Calculated properties

TS2 (In–As hydrolysis by H2O, InAs model cluster In(OH)₂(H₂O)-AsH₂, aqueous phase), 1 further explicit water, in pure water, hydrolysis; at this point: In-As breaks
functional: ωB97M-V/SMD//B3LYP-D4
In-As Wiberg bond order (bond to the leaving group): 0.19
q_IAO(central In): 1.52 e
net atomic charge of the leaving As from IAO population analysis: 0.18 e